Pt5Al (space group P4/mmm), (101) face, slab thickness = 10.8 Å
functional: r2SCAN+rVV10+SOC
density of states within about 0.2 eV of the Fermi energy: 0.833 states/eV per atom

MgPdAuZn, (110) film, about 13 Å thick, with Pt for the outermost Au
functional: r2SCAN
density of states within about 0.2 eV of the Fermi energy: 0.349 states/eV per atom

V (space group Im-3m), (001) surface, 8.9 Å film
functional: LDA
density of states within about 0.2 eV of the Fermi energy: 1.069 states/eV per atom

YNbN2 (space group Pnma), (100) face, slab thickness = 14.0 Å
functional: r2SCAN+SOC
density of states within about 0.2 eV of the Fermi energy: 0.317 states/eV per atom

Ir2Co (space group C2/m), (100) face, slab thickness = 9.3 Å
functional: r2SCAN
density of states within about 0.2 eV of the Fermi energy: 0.998 states/eV per atom
spin polarisation in the vicinity of the Fermi level: -16.47 %
maximum local spin moment: 2.151 Bohr magnetons

TaRh, (001) surface slab, ~11 Å slab cut parallel to {0001} of the hexagonal parent structure, with Cu occupying the outermost Rh sites
functional: PBEsol
remark: doubtful: the cells may differ in a second way, such as a distortion that only some of them made, so their differences needn't come from the stated change
density of states within about 0.2 eV of the Fermi energy: 0.995 states/eV per atom

Y2CuGa (space group Fm-3m), (110) face, slab thickness = 12.3 Å
functional: r2SCAN+SOC
remark: doubtful
density of states within about 0.2 eV of the Fermi energy: 0.532 states/eV per atom

CaCuIn2 (space group Cmcm), (010) face, slab thickness = 16.0 Å
functional: LDA
density of states within about 0.2 eV of the Fermi energy: 0.339 states/eV per atom

HfCuGe2 (space group P4/nmm), (100) face, slab thickness = 9.4 Å
functional: LDA
density of states within about 0.2 eV of the Fermi energy: 0.531 states/eV per atom

PdNiAu6 (space group I4/mmm)
functional: r2SCAN
density of states within about 0.2 eV of the Fermi energy: 0.448 states/eV per atom
Voigt–Reuss–Hill shear modulus: 22.83 GPa
isotropic Young's modulus in the Voigt–Reuss–Hill (VRH) scheme: 65.42 GPa
C11: 191.0 GPa
C12: 132.2 GPa
C13: 159.6 GPa

TaPdTe5 (space group Cmcm), two-dimensional crystal, thickness 1 layer
functional: HSE06+D3(BJ)
density of states within about 0.2 eV of the Fermi energy: 0.257 states/eV per atom

Mg3PtPd (space group Cmcm), (110) surface, 8.8 Å film
functional: HSE06
density of states within about 0.2 eV of the Fermi energy: 0.288 states/eV per atom